DFT results

At the r²SCAN level, Si substituting for Al at the (211) twin boundary in θ-CuAl2 (1.36 solute atoms per nm²) (remark: may include another fault beside the boundary) shows a smallest distance between an silicon atom and any copper atom of 2.40 Å, a smallest distance between an silicon atom and any aluminum atom of 2.63 Å, a silicon solute charge by Bader partitioning of -1.15 e and an extra boundary-normal displacement of the grains compared with the clean boundary (positive = expansion) of -0.03 Å.
At the r²SCAN level, Si at the Σ3(112)[1-10] symmetric tilt GB in fcc Cu (replacing Cu, 1.6 solute atoms per nm²) shows a smallest distance between an silicon atom and any copper atom of 2.40 Å, a silicon solute charge by Bader partitioning of 0.16 e and an extra boundary-normal displacement of the grains compared with the clean boundary (positive = expansion) of 0.06 Å.